Relaxed structures from a DFT study of these cases:
- the reaction Si(OCH3)* + CH3OH(g) → Si(OCH3)2* + H* (on O) at a top Si atom (originally bonded to 4 O) on amorphous SiO2 with 1.4 free OH per nm²
- a top Si atom (originally bonded to 4 O) carrying 1 OCH3 (the surface has 1 H on its O atoms) on amorphous SiO2 with 1.4 free OH per nm²
- a top Si atom (originally bonded to 4 O) carrying 2 OCH3 (the surface has 2 H on its O atoms) on amorphous SiO2 with 1.4 free OH per nm²

They can include metastable forms and reference structures, such as a clean host or a free molecule. Learned potentials proposed many of the starting structures, and made any amorphous part.

A slab (C2H16O60Si29), relaxed in r2SCAN+rVV10 with the first 34 atoms held:
107
Lattice="12.0481 0 0 -0.1842 12.0409 0 0 0 30" pbc="T T F"
H 6.495 8.504 6
H 1.397 2.37 6.221
H 5.891 4.253 6.189
H 11.44 11.547 6.235
O 0.269 11.591 6.618
O 0.771 2.226 6.933
O 8.161 3.645 7.092
H 10.633 4.226 7.212
Si 6.606 3.958 7.436
Si 6.571 8.685 7.449
Si 0.771 0.764 7.654
O 7.192 10.182 7.744
H 2.94 4.14 7.884
Si 9.444 3.98 8.027
O 5.941 2.668 8.148
O 7.549 7.546 8.092
O 5.076 8.57 8.086
O 2.237 0.405 8.21
O 6.488 5.182 8.481
O 9.145 0.083 8.704
O 11.695 0.874 8.784
O 9.067 5.368 8.81
O 3.884 10.753 8.875
O 9.703 2.679 8.951
Si 7.654 6.183 8.968
Si 7.948 10.878 9.001
Si 3.326 0.06 9.346
Si 10.2 1.178 9.301
Si 4.285 9.267 9.312
O 8.806 9.659 9.647
O 2.968 8.441 9.835
O 6.863 11.426 10.101
O 5.329 9.28 10.562
O 2.308 11.819 10.685
Si 2.972 4.292 9.377
Si 5.343 2.504 9.622
O 2.959 5.879 9.619
O 4.471 1.152 9.655
O 4.355 3.716 10.005
O 1.756 3.599 10.222
O 6.677 2.577 10.519
O 7.328 6.435 10.529
Si 2.822 7.072 10.675
O 10.438 1.086 10.88
Si 9.175 9.485 11.26
O 1.409 6.904 11.47
Si 7.694 2.51 11.745
O 9.151 3.221 11.685
O 4.092 7.135 11.697
O 10.648 10.004 11.673
Si 7.137 11.596 11.682
Si 1.347 3.33 11.781
O 8.992 7.954 11.776
O 8.102 0.947 11.95
O 11.785 3.186 11.872
Si 5.039 8.444 11.946
Si 10.461 2.267 11.991
Si 7.673 7.027 11.986
O 8.085 10.364 12.082
Si 2.057 0.284 12.173
O 2.028 1.925 12.264
O 6.449 7.946 12.537
O 0.403 11.756 12.544
O 1.794 4.64 12.693
O 5.877 11.767 12.681
Si 1.18 6.17 12.912
O 4.285 9.426 12.948
O 6.888 3.036 13.011
Si 11.365 10.627 13.011
O 7.83 5.857 13.083
O 2.968 11.765 13.238
O 10.388 1.52 13.398
O 11.717 5.887 13.465
O 0.193 9.427 13.694
O 1.789 7.252 13.978
Si 3.705 10.517 13.977
O 10.221 11.215 14.017
Si 9.397 0.557 14.339
Si 6.15 12.019 14.302
O 7.76 11.703 14.504
Si 7.174 2.671 14.568
Si 8.045 5.406 14.631
Si 1.324 8.708 14.632
O 9.568 4.872 14.703
Si 11.132 5.17 14.802
O 2.594 9.711 14.833
O 6.064 1.496 14.868
O 8.595 1.997 14.879
H 1.65 2.927 14.918
O 4.954 11.072 14.9
O 11.811 3.73 15.16
O 7.124 4.172 15.206
H 7.428 7.463 15.285
C 1.118 3.595 15.596
H 1.643 4.554 15.625
O 7.834 6.665 15.629
H 11.134 0.2 15.888
O 10.31 0.706 15.949
H 10.503 1.656 16.047
O 11.41 6.195 16.054
O 0.752 8.467 16.116
H 0.191 7.669 16.167
H 1.127 3.172 16.604
C 10.854 5.915 17.346
H 9.78 6.107 17.341
H 11.043 4.877 17.631
H 11.339 6.574 18.064

A slab (C2H16O60Si29), relaxed in r2SCAN+rVV10 with the first 34 atoms held:
107
Lattice="12.0481 0 0 -0.1842 12.0409 0 0 0 30" pbc="T T F"
H 6.495 8.504 6
H 1.397 2.37 6.221
H 5.891 4.253 6.189
H 11.44 11.547 6.235
O 0.269 11.591 6.618
O 0.771 2.226 6.933
O 8.161 3.645 7.092
H 10.633 4.226 7.212
Si 6.606 3.958 7.436
Si 6.571 8.685 7.449
Si 0.771 0.764 7.654
O 7.192 10.182 7.744
H 2.94 4.14 7.884
Si 9.444 3.98 8.027
O 5.941 2.668 8.148
O 7.549 7.546 8.092
O 5.076 8.57 8.086
O 2.237 0.405 8.21
O 6.488 5.182 8.481
O 9.145 0.083 8.704
O 11.695 0.874 8.784
O 9.067 5.368 8.81
O 3.884 10.753 8.875
O 9.703 2.679 8.951
Si 7.654 6.183 8.968
Si 7.948 10.878 9.001
Si 3.326 0.06 9.346
Si 10.2 1.178 9.301
Si 4.285 9.267 9.312
O 8.806 9.659 9.647
O 2.968 8.441 9.835
O 6.863 11.426 10.101
O 5.329 9.28 10.562
O 2.308 11.819 10.685
Si 2.963 4.289 9.377
Si 5.339 2.506 9.623
O 2.955 5.877 9.614
O 4.473 1.151 9.654
O 4.346 3.714 10.004
O 1.745 3.601 10.224
O 6.66 2.591 10.542
O 7.324 6.435 10.528
Si 2.824 7.071 10.668
O 10.438 1.079 10.882
Si 9.169 9.48 11.259
O 1.406 6.925 11.454
Si 7.7 2.502 11.748
O 9.156 3.212 11.675
O 4.093 7.13 11.691
O 10.645 10 11.661
Si 7.13 11.591 11.68
Si 1.339 3.332 11.786
O 8.986 7.95 11.78
O 8.1 0.938 11.941
O 11.781 3.169 11.883
Si 5.035 8.441 11.944
Si 10.457 2.252 12.002
Si 7.666 7.022 11.987
O 8.074 10.355 12.081
Si 2.051 0.291 12.17
O 2.035 1.931 12.261
O 6.444 7.943 12.54
O 0.389 11.77 12.525
O 1.777 4.658 12.68
O 5.86 11.773 12.667
Si 1.166 6.19 12.89
O 4.275 9.421 12.945
O 6.942 3.014 13.048
Si 11.366 10.63 12.992
O 7.814 5.846 13.081
O 2.95 11.756 13.238
O 10.348 1.517 13.417
O 11.688 5.948 13.413
O 0.2 9.436 13.675
O 1.784 7.254 13.972
Si 3.69 10.51 13.974
O 10.208 11.198 13.994
Si 6.132 12.016 14.288
Si 9.392 0.53 14.351
O 7.737 11.684 14.48
Si 7.207 2.647 14.605
Si 8.067 5.386 14.621
Si 1.314 8.708 14.623
O 9.59 4.854 14.657
Si 11.153 5.178 14.743
O 2.588 9.701 14.84
O 6.069 1.488 14.88
O 4.941 11.069 14.892
O 8.603 1.944 14.984
O 11.899 3.768 15.013
O 7.159 4.156 15.23
H 1.878 4.262 15.214
H 7.432 7.431 15.27
H 1.434 2.57 15.472
C 1.119 3.601 15.636
O 7.872 6.653 15.618
O 10.152 0.414 16.028
O 11.41 6.176 16.026
H 0.176 7.65 16.145
O 0.712 8.466 16.099
H 10.281 11.563 16.24
H 9.627 0.819 16.73
H 1.047 3.788 16.711
C 10.832 5.851 17.296
H 9.774 6.114 17.303
H 10.944 4.785 17.511
H 11.36 6.424 18.057

A slab (C2H16O60Si29), relaxed in r2SCAN+rVV10 with the first 34 atoms held:
107
Lattice="12.0481 0 0 -0.1842 12.0409 0 0 0 30" pbc="T T F"
H 6.495 8.504 6
H 1.397 2.37 6.221
H 5.891 4.253 6.189
H 11.44 11.547 6.235
O 0.269 11.591 6.618
O 0.771 2.226 6.933
O 8.161 3.645 7.092
H 10.633 4.226 7.212
Si 6.606 3.958 7.436
Si 6.571 8.685 7.449
Si 0.771 0.764 7.654
O 7.192 10.182 7.744
H 2.94 4.14 7.884
Si 9.444 3.98 8.027
O 5.941 2.668 8.148
O 7.549 7.546 8.092
O 5.076 8.57 8.086
O 2.237 0.405 8.21
O 6.488 5.182 8.481
O 9.145 0.083 8.704
O 11.695 0.874 8.784
O 9.067 5.368 8.81
O 3.884 10.753 8.875
O 9.703 2.679 8.951
Si 7.654 6.183 8.968
Si 7.948 10.878 9.001
Si 3.326 0.06 9.346
Si 10.2 1.178 9.301
Si 4.285 9.267 9.312
O 8.806 9.659 9.647
O 2.968 8.441 9.835
O 6.863 11.426 10.101
O 5.329 9.28 10.562
O 2.308 11.819 10.685
Si 2.955 4.296 9.38
Si 5.335 2.508 9.622
O 2.955 5.883 9.616
O 4.472 1.151 9.653
O 4.336 3.71 10.004
O 1.733 3.626 10.241
O 6.653 2.594 10.543
O 7.334 6.431 10.53
Si 2.829 7.074 10.676
O 10.442 1.08 10.882
Si 9.174 9.482 11.258
O 1.42 6.928 11.472
Si 7.691 2.502 11.749
O 9.148 3.21 11.675
O 4.104 7.128 11.691
O 10.649 10.01 11.656
Si 7.132 11.59 11.68
Si 1.329 3.346 11.8
O 8.997 7.953 11.78
O 8.101 0.939 11.936
O 11.772 3.166 11.922
Si 5.046 8.438 11.944
Si 10.444 2.249 12.002
Si 7.679 7.02 11.989
O 8.081 10.358 12.08
Si 2.058 0.298 12.17
O 2.034 1.941 12.259
O 6.456 7.941 12.531
O 0.396 11.78 12.536
O 1.728 4.664 12.722
O 5.865 11.774 12.669
Si 1.144 6.211 12.913
O 4.284 9.426 12.935
Si 11.373 10.631 12.989
O 6.934 3.01 13.05
O 7.856 5.848 13.082
O 2.964 11.768 13.232
O 10.349 1.507 13.418
O 11.634 6.032 13.375
O 0.209 9.438 13.665
O 1.764 7.265 14.001
Si 3.707 10.517 13.964
O 10.223 11.196 14.002
Si 6.139 12.009 14.291
Si 9.384 0.507 14.357
O 7.743 11.671 14.473
Si 7.207 2.637 14.607
O 9.615 4.816 14.642
Si 8.078 5.364 14.622
Si 1.327 8.735 14.632
H 11.79 2.626 14.766
Si 11.067 5.496 14.804
O 2.606 9.716 14.829
O 6.075 1.478 14.884
H 1.439 3.147 14.894
O 4.95 11.067 14.893
O 8.609 1.938 14.97
O 7.17 4.141 15.233
H 7.971 7.483 15.335
C 0.46 3.181 15.374
O 0.062 4.528 15.562
O 7.793 6.591 15.64
O 10.876 6.768 15.825
O 10.152 0.448 16.038
H -0.004 7.936 16.117
O 0.74 8.569 16.122
H 10.818 12.027 16.059
H 0.552 2.716 16.361
H 10.183 1.322 16.452
C 10.517 6.505 17.193
H 9.753 5.729 17.255
H 10.109 7.425 17.608
H 11.403 6.203 17.754

A slab (C2H16O60Si29), relaxed in r2SCAN+rVV10 with the first 34 atoms held:
107
Lattice="12.0481 0 0 -0.1842 12.0409 0 0 0 30" pbc="T T F"
H 6.495 8.504 6
H 1.397 2.37 6.221
H 5.891 4.253 6.189
H 11.44 11.547 6.235
O 0.269 11.591 6.618
O 0.771 2.226 6.933
O 8.161 3.645 7.092
H 10.633 4.226 7.212
Si 6.606 3.958 7.436
Si 6.571 8.685 7.449
Si 0.771 0.764 7.654
O 7.192 10.182 7.744
H 2.94 4.14 7.884
Si 9.444 3.98 8.027
O 5.941 2.668 8.148
O 7.549 7.546 8.092
O 5.076 8.57 8.086
O 2.237 0.405 8.21
O 6.488 5.182 8.481
O 9.145 0.083 8.704
O 11.695 0.874 8.784
O 9.067 5.368 8.81
O 3.884 10.753 8.875
O 9.703 2.679 8.951
Si 7.654 6.183 8.968
Si 7.948 10.878 9.001
Si 3.326 0.06 9.346
Si 10.2 1.178 9.301
Si 4.285 9.267 9.312
O 8.806 9.659 9.647
O 2.968 8.441 9.835
O 6.863 11.426 10.101
O 5.329 9.28 10.562
O 2.308 11.819 10.685
Si 3.031 4.283 9.377
O 4.466 1.145 9.641
Si 5.366 2.466 9.626
O 3.01 5.871 9.604
O 4.423 3.71 10.019
O 1.821 3.576 10.204
O 6.699 2.34 10.542
O 7.311 6.41 10.531
Si 2.82 7.062 10.655
O 10.399 1.081 10.88
Si 9.131 9.439 11.259
O 1.38 6.914 11.391
O 9.109 3.197 11.608
O 11.776 3.242 11.724
O 4.075 7.121 11.692
O 8.973 7.908 11.747
O 10.576 10.022 11.674
Si 7.068 11.53 11.697
Si 7.699 2.446 11.776
Si 1.349 3.356 11.753
Si 10.478 2.325 11.928
Si 5.015 8.431 11.945
Si 7.645 6.994 12.005
O 7.995 10.283 12.075
Si 2.004 0.296 12.155
O 8.162 0.844 12.177
O 1.974 1.933 12.254
O 6.425 7.934 12.526
O 0.332 11.78 12.49
O 1.774 4.683 12.629
O 5.766 11.806 12.604
Si 1.109 6.192 12.834
O 4.22 9.416 12.919
O 6.881 2.98 13.018
Si 11.281 10.691 12.99
O 7.794 5.822 13.096
O 2.878 11.745 13.231
O 10.357 1.63 13.349
O 11.624 5.918 13.313
O 0.037 9.511 13.768
Si 9.154 0.578 13.908
O 1.66 7.301 13.899
O 10.062 11.337 13.906
Si 3.595 10.479 13.953
Si 6.015 11.99 14.258
O 7.609 11.604 14.392
Si 7.136 2.608 14.589
O 9.558 4.745 14.59
Si 11.115 5.124 14.643
Si 8.047 5.345 14.644
Si 1.193 8.712 14.624
H 8.323 9.707 14.614
O -0.029 3.791 14.748
O 8.542 1.838 14.839
O 8.757 8.861 14.806
O 2.482 9.688 14.807
O 5.991 1.462 14.855
O 4.842 11.046 14.861
H 9.632 9.103 15.125
O 7.136 4.091 15.226
H 0.263 1.849 15.301
H 8.089 7.445 15.421
C 11.901 2.764 15.727
O 7.822 6.536 15.687
O 11.334 6.113 15.937
H 10.855 2.587 15.99
H 0.147 7.545 16.123
O 0.621 8.401 16.091
H 0.426 3.029 16.618
C 10.771 5.821 17.228
H 9.687 5.927 17.199
H 11.04 4.813 17.55
H 11.188 6.538 17.934
